Computed values

BiSb₃S₆ (Pm) by rVV10 (remark: doubtful) → hole conductivity effective mass (directional harmonic mean) 0.384 mₑ
Ga4AlSb5 (Imm2) by MN15-L → hole conductivity effective mass (directional harmonic mean) 0.131 mₑ
Cd4MgBeSe5Te (Cm) by DFT-r2SCAN → hole conductivity effective mass (directional harmonic mean) 0.396 mₑ
La₇YSe₁₂ (C2) by DFT-PBEsol (remark: doubtful) → hole conductivity effective mass (directional harmonic mean) 0.809 mₑ
Mg₇BeSe₈ (P3m1) by DFT-r2SCAN → hole conductivity effective mass (directional harmonic mean) 0.604 mₑ, highest zone-center phonon frequency of the computed cell 441.0 1/cm, ΔH_mix relative to MgSe (P63mc) and BeSe (P63mc) 25.33 meV/atom
KAuS₂ (P4/mbm) by TASK → hole conductivity effective mass (directional harmonic mean) 2.116 mₑ
Na₂MgSnBr₆ (R3) by r2SCAN+SOC → hole conductivity effective mass (directional harmonic mean) 3.558 mₑ
Ca₂InSbO₆ (C2/m) by DFT (LDA) → hole conductivity effective mass (directional harmonic mean) 1.722 mₑ
Sr2CaSe3 (P-3m1) by DFT-r2SCAN → hole conductivity effective mass (directional harmonic mean) 0.453 mₑ
ordered Rb₀.₅Na₀.₅MgAs (P4mm) by r2SCAN+D4 (remark: doubtful) → hole conductivity effective mass (directional harmonic mean) 0.655 mₑ
BaGa₂O₄ (P6₃22) by DFT-HSE06 (remark: doubtful) → hole conductivity effective mass (directional harmonic mean) 0.954 mₑ
ordered Hf₀.₅Zr₀.₂₅Ti₀.₂₅SSe (P1) by SCAN+rVV10 → hole conductivity effective mass (directional harmonic mean) 0.278 mₑ
Ga₃PAsSb (Cm) by HLE17 → hole conductivity effective mass (directional harmonic mean) 0.090 mₑ
ordered Mg₀.₇₅Zn₀.₂₅S₀.₇₅Te₀.₂₅ (Pm) by rMS-RPBEl (remark: doubtful: the cell isn't fully relaxed) → hole conductivity effective mass (directional harmonic mean) 0.407 mₑ
CuCoS₂ (P2₁/m) by LDA+U (remark: doubtful: the gap is so narrow that the bands may be inverted) → hole conductivity effective mass (directional harmonic mean) 0.764 mₑ
Mg₂SnZn₂Te₅ (Imm2) by TASK → hole conductivity effective mass (directional harmonic mean) 1.793 mₑ
ordered Sn₀.₂₅Ge₀.₇₅Se₀.₂₅Te₀.₇₅ (R3m) by DFT (LDA) → hole conductivity effective mass (directional harmonic mean) 0.126 mₑ
CaZnAsH (R-3m) by N12 → hole conductivity effective mass (directional harmonic mean) 0.284 mₑ
ordered SrBr₀.₂₅Cl₁.₇₅ (Pm) by DFT (LDA) (remark: doubtful) → hole conductivity effective mass (directional harmonic mean) 1.262 mₑ
SrCaS2 (R-3m) by MN15-L → hole conductivity effective mass (directional harmonic mean) 0.594 mₑ
Sr₂ZrSnO₆ (Pm) by r2SCAN+rVV10 (remark: doubtful) → hole conductivity effective mass (directional harmonic mean) 3.938 mₑ
ScLiSe2 (R3m) by optB88-vdW → hole conductivity effective mass (directional harmonic mean) 0.388 mₑ, single-crystal elastic constant C11 91.75 GPa, single-crystal elastic constant C12 28.11 GPa, single-crystal elastic constant C13 17.49 GPa, single-crystal elastic constant C33 93.87 GPa
SrMg₂Hf₂O₇ (I4/mmm) by r2SCAN+D3(BJ) → hole conductivity effective mass (directional harmonic mean) 1.664 mₑ
ordered Sn₂.₅Ge₀.₅C₂ (I-4) by DFT (LDA) → hole conductivity effective mass (directional harmonic mean) 0.236 mₑ
AlGa3PAsSb2 (Pm) by r2SCAN+D4 → hole conductivity effective mass (directional harmonic mean) 0.133 mₑ, ΔH_mix relative to Ga₄PAsSb₂ (Amm2) and Al₄PAsSb₂ (Amm2) 2.835 meV/atom
KAgTe (P-6m2) by DFT (LDA) (remark: doubtful: the gap is so narrow that the bands may be inverted) → hole conductivity effective mass (directional harmonic mean) 0.208 mₑ
KCaI₃ (R-3) by r2SCAN+rVV10 (remark: doubtful) → hole conductivity effective mass (directional harmonic mean) 1.062 mₑ
Ge5S4Te (C2/m) by HSEsol (remark: doubtful: the gap is so narrow that the bands may be inverted) → hole conductivity effective mass (directional harmonic mean) 0.039 mₑ
RaMg2SeS2 (Immm) by DFT (LDA) → hole conductivity effective mass (directional harmonic mean) 0.402 mₑ
ZrTeS₄ (P2/m) by rev-vdW-DF2 (remark: doubtful) → hole conductivity effective mass (directional harmonic mean) 0.203 mₑ
Al₂CO (R-3m) by DFT (LDA) → hole conductivity effective mass (directional harmonic mean) 0.686 mₑ, energy relative to the P-4m2 phase -58.53 meV/atom
CuNb₂O₆ (P-1) by DFT-HSE06 (remark: not the ground state) → hole conductivity effective mass (directional harmonic mean) 1.193 mₑ, largest single-site spin moment (m_max) 0.774 μB